- [Mo(OH)2(H2O)4]+ (solvent: water), quartet state, octahedral geometry: B3LYP-D4/C-PCM with 12 explicit outer waters mean molybdenum–oxygen distance for coordinated OH⁻ 2.077 Å, average Mo–OH₂ bond length 2.179 Å, mean number of H-bonds donated by the solute to the outer waters 9.3, mean number of H-bonds accepted by the solute from the outer waters 5.7